Computed values

Calculations on MnS2 (R-3m) with r2SCAN+rVV10 yield a distance between the nearest manganese and sulfur atoms of 2.34 Å.

Calculations on WO(P2O7) (C2/m) with r2SCAN+rVV10 yield a distance between the nearest phosphorus and oxygen atoms of 1.46 Å and a distance between the nearest tungsten and oxygen atoms of 1.69 Å.

Calculations on ordered W0.5Mo0.5O3 (Amm2) with DFT-r2SCAN yield a distance between the nearest molybdenum and oxygen atoms of 1.73 Å and a distance between the nearest tungsten and oxygen atoms of 1.76 Å.

Calculations on Gd3BiO3 (C2/m) with DFT-r2SCAN yield a distance between the nearest gadolinium and oxygen atoms of 2.24 Å and a distance between the nearest gadolinium and bismuth atoms of 3.25 Å.

With DFT-r2SCAN, we obtain for Ru2B3 (P63/mmc) a shortest B–B distance of 1.85 Å and a distance between the nearest ruthenium and boron atoms of 2.18 Å.

Calculations on CuPt2S4 (P2/m) with DFT-r2SCAN yield a distance between the nearest copper and sulfur atoms of 2.28 Å and a distance between the nearest platinum and sulfur atoms of 2.33 Å.

With DFT-r2SCAN, we obtain for MoN2 (P63/mmc) a shortest N–N distance of 1.38 Å and a distance between the nearest molybdenum and nitrogen atoms of 2.09 Å.

With DFT-r2SCAN, we obtain for YbIr2 (Fd-3m) a shortest Ir–Ir distance of 2.65 Å and a distance between the nearest ytterbium and iridium atoms of 3.11 Å.

Calculations on ZnTi6N4 (Cmcm) with DFT-r2SCAN yield a distance between the nearest titanium and nitrogen atoms of 2.00 Å and a distance between the nearest zinc and titanium atoms of 2.54 Å.

With r2SCAN+rVV10, we obtain for Bi2Sn2Te5 (P-3m1) a distance between the nearest tin and tellurium atoms of 2.97 Å and a distance between the nearest bismuth and tellurium atoms of 3.07 Å.

Calculations on alpha-CaAlF5 with DFT-r2SCAN yield a distance between the nearest aluminum and fluorine atoms of 1.76 Å and a distance between the nearest calcium and fluorine atoms of 2.21 Å.

Calculations on β-Gd2Mo3O12 (P-421m) with DFT-r2SCAN yield a distance between the nearest molybdenum and oxygen atoms of 1.75 Å and a distance between the nearest gadolinium and oxygen atoms of 2.27 Å.